Computed values

MoOCl$_{4}$ on an initially clean TiO$_{2}$(101) surface, anatase polymorph, molecular adsorption, coverage 0.86 nm⁻²
functional: HSE06-D3//r2SCAN+rVV10
remark: not checked against measurements; partly dissociated, with a bond stretched by over 18%; at best metastable, as a reacted form is lower in r2SCAN+rVV10
adsorption energy E$_{ads}$ (negative = exothermic): -1.86 eV

amorphous Si3N4 with 4.3 NH2 and 4.3 NH per nm², reaction [C2H3O2]* + HfCp(NMe2)3 → NMe2* + [C2H3O2]Hf(C5H5)(NMe2)2 (HfCp(NMe2)3 = (cyclopentadienyl)tris(dimethylamido)hafnium) at a full inhibitor layer of acetic acid (bound by AcOH + NH2* → C2H3O2* + NH3; 4.3 per nm²), less one molecule per cell,, 1.16 nm² cell, gas at 10 Pa
functional: transition-state theory on optB88-vdW//r2SCAN+rVV10
remark: not checked against measurements; from a constrained structure, not a true saddle; its edge-sharing tetrahedra may be unusually reactive; one patch of a glass that a learned potential made; the slab has a lower form; with estimated vibrations
log10 of the first-order rate constant for reaction of the adsorbed species, in s⁻¹, at 250 °C: -6.0

aqueous cleavage of the Si-Si bond of Si(BH3⁻)(SiH3)(OH)-SiH3 (a cluster model of silicon with boron) by HF2⁻, 3 additional explicit water molecules, 1 M etchant, direct pathway without adduct formation
functional: ωB97M-V/C-PCM//B3LYP-D4
remark: this method missed its lab check; continuum solvation is poor at so high a charge
Gibbs free energy of the reactant complex relative to the separated reactants at 25 °C: 24.9 kJ mol⁻¹
ΔG(TS1) vs. separated reactants (Si-F forms, Si-Si breaks, 25 °C): 87.8 kJ mol⁻¹
relative Gibbs energy ΔG of the intermediate (bond cleaved, incoming group bound to the central atom, 25 °C, separated reactants as zero): 54.3 kJ mol⁻¹
free energy at 25 °C of the second activated complex (3 hydrogen transfers) relative to the sum of the individual reactant free energies: 60.1 kJ mol⁻¹
free energy of the product complex with respect to the isolated reactants at 25 °C: -71.4 kJ mol⁻¹

an interstitial O2 molecule in amorphous In-Zn oxide (In:Zn = 5:1), mean over sites beside voids
functional: r2SCAN
remark: a learned potential made the glass; not checked against measurements, and a related check on crystals missed
transition level ε(0/2-) measured down from the CBM: 0.01 eV
transition level ε(0/1-) measured down from the CBM: 0.19 eV
transition level ε(1-/2-) measured down from the CBM: -0.15 eV

a vacancy of O at the 180° domain wall on (100) in polar orthorhombic (Pca21) HfO2, with the tetragonal pattern kept and the polar layers in register, charge +2, defect at (0.25, 0.25, 0.25) of the non-polar parent's cell, 4-fold O site, one defect per 51 Å² of wall
functional: r2SCAN on r2SCAN+rVV10 geometries
remark: not checked against measurements; uncorrected for its images' field, which can attract the wall
absolute energy difference between the two domains: 0.019 eV

gas-phase dissociative ionization e⁻ + Ag(MeCp) → Ag⁺ + MeCp + 2 e⁻
functional: r2SCAN-D4//ωB97X-D3(BJ)
remark: not checked against measurements
thermodynamic threshold energy at 0 K: 9.16 eV

cubic LiCu$_{2}$Ge (Fm-3m), DFT-r2SCAN optimised crystal structure
functional: r2SCAN
ρ₀λ figure of merit in the constant-mean-free-path approximation: 9.35 ×10⁻¹⁶ Ω m²

diamond cubic Si (Fd-3m), N on Si's site next to interstitial O, charge 0, C1 symmetry, local vibrational mode: the highest of 4, an asymmetric Si-O-Si stretch
functional: r2SCAN
harmonic ¹⁶O → ¹⁸O isotope shift for the defect O atom: -48.8 1/cm

orthorhombic YPtSi (Pnma), crystal structure from r2SCAN, cell edges b, a, c in order of increasing length
functional: r2SCAN + spin-orbit coupling + Boltzmann transport with a constant mean free path
remark: the same calculation in r2SCAN missed its lab check; a component's sign depends on the scattering that is assumed; so anisotropic that a polycrystal's value can lie far from the mean
weak-field ordinary Hall coefficient at 295 K with the magnetic field along the a axis: 5.26 ×10⁻¹⁰ m³/C
weak-field ordinary Hall coefficient at 295 K with the magnetic field along the b axis: -2.40 ×10⁻¹⁰ m³/C
low-field ordinary Hall coefficient R$_{H}$ at 295 K for B ∥ c: 3.25 ×10⁻¹⁰ m³/C
orientationally averaged weak-field ordinary Hall coefficient at 295 K: 2.03 ×10⁻¹⁰ m³/C

cubic C (Fd-3m), tensile axis ∥ [100], all other σ$_{ij}$ = 0
functional: r2SCAN
remark: not checked against measurements
critical engineering strain ε$_{c}$ at peak tensile stress: 37.5 %

incoming F atom adsorbed on Mo(321) with 16.2 Si per nm² already on the surface, simulation cell of 1.11 nm² in the surface plane
functional: rev-vdW-DF2
remark: this method missed its lab check on clean surfaces; the surface itself rearranges
E$_{ads}$ (negative if bound): -5.34 eV
change in adsorption energy relative to the clean surface (positive = weaker binding): 0.47 eV

first transition state in the aqueous cleavage of the Ge-H bond of GeH(GeH3)(OH)-H (a cluster model of germanium) by OH⁻, 3 further explicit waters, etchant at 1 mol/L, associative path; at this point: Ge-O forms and H transfer
functional: B3LYP-D4/C-PCM
distance between the central Ge and the leaving H: 1.541 Å
absolute value of the imaginary frequency: 844 1/cm
interatomic distance r(Ge-O) for the developing bond: 2.678 Å
attack angle relative to the bond to the leaving group: 78 degrees

cubic AlSb (F-43m), substitutional Sn on the Al site, charge state +1
functional: PBEsol
radial distance R of the 4 nearest Sb atoms from Sn: 2.81 Å
force constant k of the Sn–Sb stretch (4 nearest Sb atoms): 5.4 eV/Å²

alpha-GaN, vacant N site adjacent to substitutional Sc on the Ga site, total magnetization (μB): 0 for q = +1, 1 for q = 0
functional: r2SCAN
remark: such values missed their lab check
emission FWHM at 0 K for hole capture in charge state 0: 0.38 eV

amorphous Al$_{2}$SiO$_{5}$ network, one H2O molecule, closest guest–host pair H···O at 1.48 Å, in one cell's bottleneck, bounded by a ring of 4 Al, 2 Si and 6 O and centred 1.54 Å from the nearest atom of the glass without the guest
functional: r2SCAN+rVV10
remark: not checked against measurements; a learned potential made the glass; bonds of the glass change; for the intact gas, which may also react with the glass; a lower path may be missing
permeation energy barrier ΔE$_{perm}$ (top of the easiest pathway through the glass, with the free gas as zero): 0.46 eV
activation energy for diffusion, from the most stable site to the top of the easiest path through the glass: 1.96 eV
ZPE correction to the permeation barrier: 0.14 eV

Pca2₁ HfO$_{2}$:N (6.25% anion-site substitution, 3.12% of O sites vacant for charge compensation), σ = 0, Hf$_{32}$O$_{58}$N$_{4}$ supercell
functional: r2SCAN+rVV10
remark: not checked against measurements
cell length a: 5.193 Å
cell length b: 5.042 Å
cell length c: 5.061 Å

single-silanol-terminated (101) surface of α-cristobalite SiO$_{2}$ with a hydroxyl density of 4.9 nm⁻², etch step (*O)3SnF + H2O(g) → (*O)2SnF(OH)···*OH (H2O adding across the Sn-O back bond; Sn in place of the reacting Si atom), periodic slab with a lateral area of 1.63 nm²
functional: RPBE//r2SCAN+rVV10
remark: r2SCAN+rVV10 missed its lab check on barriers
reaction barrier measured from the adsorbed initial state: 0.59 eV
barrier height relative to the separated reactants: 0.25 eV
reverse barrier height: 0.39 eV

wurtzite AlN, vacant N site adjacent to substitutional Zn on the Al site, most stable configuration of each charge state
functional: r2SCAN
remark: not checked against measurements
relaxation volume for q = +1, E$_{F}$ at the VBM: 5.5 Å3
defect relaxation volume in charge state +1 at E$_{F}$ = E$_{CBM}$: 12.2 Å3
rate of change of the formation energy with equibiaxial tensile strain in (001), charge +1, Fermi level at the top of the valence band: -3 meV/%
strain derivative of the defect formation energy for uniaxial stress along [100] (tensile strain positive), charge state +1, E$_{F}$ at the VBM, minimum over defect orientations: -8 meV/%
maximum strain derivative of the defect formation energy over orientations, uniaxial tension along [100], charge state +1, Fermi level at the VBM: 3 meV/%

hexagonal SiC (4H, P6₃mc) containing 7.6×10²⁰ Ga atoms/cm³ in place of 1.56% of the Si atoms, neutral dopant in a periodic supercell, hexagonal site with 4 C neighbors, undoped r2SCAN lattice parameters, 3m site symmetry, without SOC
functional: r2SCAN
remark: not checked against measurements; another form is close in energy, and other methods may prefer it
impurity scattering potential for holes (rms matrix element times cell volume) at q = 0.59 Å⁻¹ and 0.14 eV from the valence band edge: 100 eV Å³

gaseous CrOCl4, name: tetrachlorooxochromium
functional: binary-encounter-Bethe (BEB) theory on Hartree-Fock orbitals with an ωB97M-V threshold
remark: not checked against measurements; its ionization threshold is unsure; Hartree-Fock's electronic state may differ from DFT's; spin-contaminated
total electron ionization cross section at 12 eV: 0.114 Å²
total electron ionization cross section at 15 eV: 1.35 Å²
total electron ionization cross section at 20 eV: 4.60 Å²
total electron ionization cross section at 30 eV: 9.47 Å²
total electron ionization cross section at 50 eV: 13.9 Å²
total electron ionization cross section at 70 eV: 15.1 Å²

two-atom system of uncharged Ge and Ba in free space, spin treatment: unrestricted, state: lowest found
functional: scalar-relativistic r2SCAN
difference between the numbers of majority- and minority-spin electrons at 1.4 Å: 0.00
difference between the numbers of majority- and minority-spin electrons at 1.5 Å: 0.00
difference between the numbers of majority- and minority-spin electrons at 1.6 Å: 0.00
difference between the numbers of majority- and minority-spin electrons at 1.8 Å: 0.00
difference between the numbers of majority- and minority-spin electrons at 2 Å: 0.00
difference between the numbers of majority- and minority-spin electrons at 2.2 Å: 0.00

initially bare Ir(100), after adsorbing 3.4 H per nm², 1.18 nm² cell
functional: rev-vdW-DF2//r2SCAN+rVV10
remark: r2SCAN+rVV10 missed its lab check on level shifts
surface work function: 5.74 eV
work function change relative to the unmodified surface: -0.06 eV

gas-phase reaction Ru(EtCp)(dmpd) → Ru(dmpd) + EtCp, dmpd: 2,4-dimethylpentadienyl
functional: a collision-limit estimate on ωB97M(2)//PBE0-D3(BJ)
remark: not checked against measurements; far from the other functionals
maximum possible log10 k∞ at 200 °C, k∞ in s⁻¹: -41.7
maximum possible log10 k∞ at 300 °C, k∞ in s⁻¹: -30.6
maximum possible log10 k∞ at 400 °C, k∞ in s⁻¹: -22.8

zinc blende Si$_{0.5}$Ge$_{0.5}$ (F-43m), interstitial Sb, ordered alloy, lowest-energy configuration along the migration path
functional: r2SCAN
remark: a rival form or path lies close; not checked against measurements
relaxation volume for q = -1, E$_{F}$ at the VBM: 27.1 Å3
defect relaxation volume in charge state -1 at E$_{F}$ = E$_{CBM}$: 29.9 Å3

an isolated pair of neutral Na and Ir atoms, lowest electronic state found, spin-unrestricted
functional: scalar-relativistic CCSD(T)
remark: unlike r2SCAN's
difference between the numbers of majority- and minority-spin electrons at 0.9 Å: 2

sinoite (Si$_{2}$N$_{2}$O), vacant O site adjacent to substitutional C on the N site, charge +2, spin 1/2, about C1 symmetry, nucleus: Si with 1 O at 1.61 Å, 2 N at 1.70 to 1.75 Å and 1 C at 1.80 Å, 1.8 Å from the atom with the most spin
functional: DD-PBE0 on HSE06 geometries
remark: the isotropic part lacks core polarization
Si-29 contact hyperfine constant: 36.3 MHz
²⁹Si dipolar hyperfine coupling T (A∥ = a$_{iso}$ + 2T): -1.39 MHz

amorphous InGaZnO4, O atom (of a hydroxyl; neighbours In at 2.12 Å (which has 6 O), In at 2.13 Å (6 O); H at 0.963 Å; 0.96 Å from the defect) at interstitial H (charge +1; as a hydroxyl; nearest metals In at 2.6 Å, In at 2.7 Å, Ga at 3.0 Å, Ga at 3.0 Å and Zn at 3.4 Å)
functional: r2SCAN ΔSCF
remark: a learned potential made the glass; without the cell's charged background, about 0.2 eV higher per unit of positive charge
O 1s BE shift vs. mean O BE of the defect-free film: 0.75 eV

bare (110) face of NiAl, N atom (bonded to N and C, and to Al of the surface) of intact adsorbed benzotriazole, adsorption density 1.08 nm⁻²
functional: RPBE ΔSCF on r2SCAN+rVV10 geometries
remark: not checked against measurements
core-level N 1s binding-energy shift (relative to N bonded to N and C in gaseous benzotriazole, after adding the adsorbate-free surface's work function): -0.94 eV

dissociation of SiClN(C(CH$_{3}$)(NCH$_{3}$))(CH$_{3}$)* into Me-amd* and SiCl* on Si-terminated NiSi$_{2}$(111), Me-amd: N,N'-dimethylacetamidinate
functional: rev-vdW-DF2
remark: this method missed its lab check
activation barrier relative to the adsorbed reactant: 0.88 eV

hexagonal Co$_{3}$Si (P6$_{3}$/mmc)
functional: optB88-vdW//rev-vdW-DF2
harmonic formation enthalpy at 298 K: -0.209 eV per atom

gaseous CH2FO⁻, singlet, anion of: fluoromethoxy radical
functional: ωB97X-D3(BJ)
zero-point energy: 0.811 eV
ω$_{min}$ (harmonic): 321 1/cm
highest normal-mode frequency (harmonic): 2783 1/cm

the gas-phase dissociation SeCl2 → SeCl + Cl
functional: r2SCAN-D4//ωB97X-D3(BJ)
remark: not checked against measurements
0 K bond dissociation energy: 2.51 eV